Computed values

compound	space group	system	method	remark	result
Co3ErSi2	P63/mmc	-	r2SCAN meta-GGA	-	bulk modulus B 188 GPa
AlCuPI	R3m	-	HSE06+D3	-	formation energy from the elements -0.38 eV/atom
Rh8CdZn7Sb8	Fm-3m	-	r2SCAN+rVV10	-	bulk modulus B 107 GPa
TaNdO4	P21/c	-	HSE06 hybrid DFT	4f levels left out	computed band gap Eg 5.33 eV
Al2O2CN2	Cmc21	-	r2SCAN+rVV10	-	magnetization M 0.00 μB/atom
KSr2Y2Ge2O12As	P21/m	-	HSE06 hybrid DFT	-	computed band gap Eg 4.76 eV
Ta3Ti2HfLaN10	Amm2	-	r2SCAN meta-GGA	-	magnetization M 0.00 μB/atom
Mn2BiTlO6	R3	-	r2SCAN+rVV10	-	ρ_calc 7.07 g/cm3; energy relative to the most stable decomposition products 17 meV atom⁻¹; cohesive energy Ec 4.59 eV/atom
Li6NaRbSi8O20	C2/m	-	r2SCAN+rVV10	-	ρ_calc 2.56 g/cm3; energy relative to the most stable decomposition products 23 meV atom⁻¹; cohesive energy Ec 5.80 eV/atom
GaPd4Ni2Si5	Pmn21	-	r2SCAN meta-GGA	-	shear modulus G 68 GPa; modulus of elasticity in tension 179 GPa
Zr2Ge2SiTe	Cmcm	-	r2SCAN+rVV10	-	shear modulus G 54 GPa; modulus of elasticity in tension 128 GPa
Be2PN3	Cc	-	r2SCAN meta-GGA	-	bulk modulus B 231 GPa
Ga4As2O9	P2/m	-	DD-RSH-CAM with spin-orbit coupling	-	computed excess of the smallest direct bandgap over the fundamental bandgap at the DD-RSH-CAM level 0.00 eV
ZnCd3Ti11Mg6CsB30	P31m	-	r2SCAN meta-GGA	-	magnetization M 0.00 μB/atom
Ti2MnCo3	R-3m	(11-23) surface	r2SCAN meta-GGA	-	E_surf 2.40 J/m^2
Mo3Pb2O8	R3m	-	r2SCAN meta-GGA	-	ρ_calc 7.15 g/cm3; energy relative to the most stable decomposition products 23 meV atom⁻¹; cohesive energy Ec 5.34 eV/atom
Ba15Sc16Ir4O45	P1	-	HSE06 hybrid DFT	-	computed band-gap energy (incl. SOC) 2.95 eV
BeSrF4	Cmcm	-	r2SCAN meta-GGA	-	ρ_calc 3.47 g/cm3; energy relative to the most stable decomposition products 19 meV atom⁻¹; cohesive energy Ec 5.41 eV/atom
SnInAgSeS3	Ima2	-	r2SCAN meta-GGA	-	bulk modulus B 67 GPa
TaCs4AsS3	P-1	-	HSE06+D3	-	computed minimum direct band gap 2.75 eV; computed band-gap energy (incl. SOC) 2.65 eV; ρ_calc 4.51 g/cm3; energy relative to the most stable decomposition products 73 meV atom⁻¹
Al8ZrC7	R-3m	-	r2SCAN meta-GGA	-	formation energy from the elements -0.32 eV/atom
GeSi2N4	P21/m	-	r2SCAN meta-GGA	-	ρ_calc 3.98 g/cm3; energy relative to the most stable decomposition products 9 meV atom⁻¹; cohesive energy Ec 5.51 eV/atom
(051) NiCo2Si6 surface	Immm	spin-paired calculation	r2SCAN meta-GGA	-	E_surf 1.75 J/m^2
LiMgScNb6O11	P21/m	-	r2SCAN meta-GGA	-	bulk modulus B 172 GPa
(210) Be10Ge3Te16 surface	P-43n	-	r2SCAN+rVV10	perhaps lowered by a distortion	E_surf 0.64 J/m^2
Cs3Bi7O9Te3	P63	-	r2SCAN meta-GGA	-	high-frequency dielectric constant ε∞ (r2SCAN) 5.26
(013) MoPt2-type Pt2W surface	-	-	r2SCAN meta-GGA	-	work function Φ 5.26 eV
Ti5Hg3Br10	P21/m	-	HSE06 hybrid DFT	-	computed minimum direct band gap 0.66 eV; computed band-gap energy (incl. SOC) 0.60 eV
(10-10) hexagonal GaHoO3 surface	P63cm	-	r2SCAN meta-GGA	-	E_surf 1.17 J/m^2
TlGaTi4O10	I4/m	-	r2SCAN meta-GGA	-	ρ_calc 5.41 g/cm3; energy relative to the most stable decomposition products 11 meV atom⁻¹; cohesive energy Ec 6.15 eV/atom
Ti4WC4N	P63/mmc	-	r2SCAN meta-GGA	-	magnetization M 0.00 μB/atom
Sn2K2O3	R32	-	r2SCAN+rVV10	-	formation energy from the elements -1.63 eV/atom